Calculated properties

| Compound | Space group | System | measured | Theory | Remark | Result |
|---|---|---|---|---|---|---|
| CuBiOTe | P4/nmm, #129 | +1% biaxial strain in the (001) plane, other dimensions held | - | PBE | doubtful | density of states within about 0.2 eV of the Fermi energy 0.105 states/eV per atom |
| CrFe3O6 | R3 | -1% biaxial strain in the (0001) plane | - | PBE | - | length of lattice vector a 4.967 angstrom; lattice parameter c 13.94 angstrom; D_calc 5.278 g cm⁻³; average distance from each atom to its closest neighbor 1.927 angstrom; shortest Cr nearest-neighbour distance 1.923 angstrom; longest Cr–neighbour distance in the first coordination sphere 2.001 angstrom |
| GeSi2N4 | I-42d | - | - | RPBE | - | atomic volume 10.6 Å³ per atom |
| Ca4CSeI2 | C2/m, #12 | - | - | revPBE | - | harmonic mean of the directional hole effective masses 2.023 m_0 |
| Nb4Ni3P8 | P-4m2, #115 | - | - | PBEsol | - | density of states within about 0.4 eV of the Fermi energy 0.417 states/eV per atom |
| ScMn4Al8 | I4/mmm, #139 | - | - | revPBE | - | enthalpy of formation -0.32 eV atom⁻¹ |
| rhombohedral BaTiO3 | R3m | -0.8% uniaxial strain along [0001] | - | GLLB-SC | doubtful | harmonic mean of the directional hole effective masses 1.580 m_0 |
| LaB4 | P4/mbm, #127 | - | - | LDA | - | density of states within about 0.4 eV of the Fermi energy 0.143 states/eV per atom |
| AlCoPtNi | Pmmm, #47 | -2% uniaxial strain along [001] | - | PBEsol | - | density of states within about 0.2 eV of the Fermi energy 1.016 states/eV per atom; average Fermi velocity 2.429 10⁵ m/s; DOS spin polarization near EF -54.42 %; max. atomic spin moment ms 1.187 μB; energy relative to the unstrained structure 1.973 meV atom⁻¹; applied uniaxial stress (σ > 0 for tension) -2.535 GPa |
| Li2TaNbO6 | R3, #146 | +2% biaxial strain in the (0001) plane, other dimensions held | - | PBE | - | average distance from each atom to its closest neighbor 1.960 angstrom; shortest Ta nearest-neighbour distance 1.915 angstrom; longest Ta–neighbour distance in the first coordination sphere 2.132 angstrom |
| FeB-type TiSi | Pnma | -3.6% uniaxial strain along [100], other dimensions held | unstrained TiSi (Pnma): band gap = 0 eV (metallic, no gap) | WC | - | computed band-gap energy 0.00 eV |
| Ti2CN | P4/mmm, #123 | +3% biaxial strain in the (001) plane, other dimensions held | - | MACE-MPA-0 (machine-learned potential) | - | energy relative to the unstrained structure 37.82 meV atom⁻¹; average in-plane normal stress (+ tensile, − compressive) 18.71 GPa |